crystal & symmetry & method & result \\
\hline
nitronium nitrate (N2O5) & - & r2SCAN+rVV10 & in-plane (ab) hole effective mass 2.7 m_0; hole mass parallel to the c-axis 26 m_0 \\
NiCdPbF6 & P-31c, no. 163 & r2SCAN+U & in-plane (ab) hole effective mass 5.4 m_0; hole mass parallel to the c-axis 2.8 m_0 \\
Ta2BaO6 & P-31m, no. 162 & r2SCAN & in-plane (ab) hole effective mass 1.2 m_0; hole mass parallel to the c-axis 1.4 m_0 \\
Nb2SrKO6F & Immm, no. 71 & r2SCAN & effective hole mass parallel to a 0.98 m_0; hole eff. mass (b direction) 1.0 m_0 \\
ZrMo2O8 & P-3m1 & r2SCAN & in-plane (ab) hole effective mass 5.1 m_0; hole mass parallel to the c-axis 7.9 m_0 \\
BeLiBO3 & P-1, no. 2 & r2SCAN & effective mass of holes at 40° to the b-axis 2.7 m_0; hole effective mass at 26° from the normal to the bc plane 7.8 m_0; hole mass 9° off the c-axis 17 m_0 \\
PuLi2Rb2Te4 & C2/m, no. 12 & r2SCAN+rVV10 & hole band mass in a direction inclined at 2° to [100] 0.93 m_0; hole eff. mass (b direction) 5.2 m_0; effective hole mass along a direction tilted 2° from the normal to the a–b plane 20 m_0 \\
EuCs2Br2Cl2 & I4/mmm, no. 139 & r2SCAN+rVV10 & in-plane (ab) hole effective mass 11 m_0 \\
Rb3La3HfS8 & R-3m & r2SCAN+rVV10 & in-plane (ab) hole effective mass 1.3 m_0; hole mass parallel to the c-axis 7.8 m_0 \\
WO3 & P21/c, no. 14 & r2SCAN & hole effective mass at 2° from the normal to the bc plane 0.99 m_0; hole mass 2° off the c-axis 1.4 m_0 \\
Sc3BS6 & Cmc21, no. 36 & r2SCAN & effective hole mass parallel to a 0.46 m_0; hole mass parallel to the c-axis 1.0 m_0; hole eff. mass (b direction) 2.0 m_0 \\
NiCo2O4 & Imma & r2SCAN+U & hole mass parallel to the c-axis 4.9 m_0; effective hole mass parallel to a 6.3 m_0; hole eff. mass (b direction) 7.7 m_0 \\
InRbCs2Cl4 & P2/m, no. 10 & r2SCAN+rVV10 & hole eff. mass (b direction) 2.2 m_0; hole band mass in a direction inclined at 13° to [100] 3.0 m_0; effective hole mass along a direction tilted 13° from the normal to the a–b plane 4.0 m_0 \\
Sn2UNa3Se6 & C2/m, no. 12 & r2SCAN+rVV10 & effective hole mass parallel to a 0.60 m_0; hole eff. mass (b direction) 0.63 m_0; hole effective mass perpendicular to the ab plane 12 m_0 \\
Na3Ca2PaTe6 & C2/m & r2SCAN+rVV10 & effective hole mass along a direction tilted 8° from the normal to the a–b plane 1.1 m_0; hole band mass in a direction inclined at 8° to [100] 1.8 m_0; hole eff. mass (b direction) 2.2 m_0 \\
CdCuAgSiS4 & I-4, no. 82 & r2SCAN & in-plane (ab) hole effective mass 1.2 m_0; hole mass parallel to the c-axis 1.4 m_0 \\
Cu3AuS2 & R-3m & r2SCAN & in-plane (ab) hole effective mass 2.0 m_0; hole mass parallel to the c-axis 1.2 m_0 \\
RhInTeO6 & P-31c, no. 163 & r2SCAN & in-plane (ab) hole effective mass 4.6 m_0; hole mass parallel to the c-axis 7.7 m_0 \\
C10H26IKN2O6 & P-1 & r2SCAN+rVV10 & effective mass of holes at an angle of 9° to [110] 8.9 m_0; effective mass of holes at an angle of 8° to [1−10] 12 m_0 \\
VAgOF4 & P21/c, no. 14 & r2SCAN & hole eff. mass (b direction) 4.4 m_0; effective hole mass parallel to a 4.6 m_0 \\
CrPtGeO6 & P42nm, no. 102 & r2SCAN & in-plane (ab) hole effective mass 1.4 m_0; hole mass parallel to the c-axis 1.6 m_0 \\
TlCaFeCl5 & C2/c & r2SCAN+U+rVV10 & hole eff. mass (b direction) 8.6 m_0; effective hole mass parallel to a 9.5 m_0 \\
U2FeSe5 & C2/c, no. 15 & r2SCAN & hole effective mass at 2° from the normal to the bc plane 0.23 m_0; hole eff. mass (b direction) 0.97 m_0; hole mass 2° off the c-axis 1.9 m_0 \\
SmRb3P2S8 & P21, no. 4 & r2SCAN+rVV10 & hole eff. mass (b direction) 0.64 m_0; hole mass 4° off the c-axis 4.3 m_0 \\